Pd (Fm-3m) / r2SCAN+D3 / spin moment of Pd: 0.43 μB